When diffusion of the Si self-interstitial along the Σ9 (221)[1-10] symmetric tilt grain boundary in fluorite CoSi2 is calculated with RPBE (remark: not checked against measurements; the defect's lowest form includes an antisite, and might come apart), the defect segregation energy, E_seg, from the CoSi2 bulk to the boundary (negative for attraction) is -0.54 eV.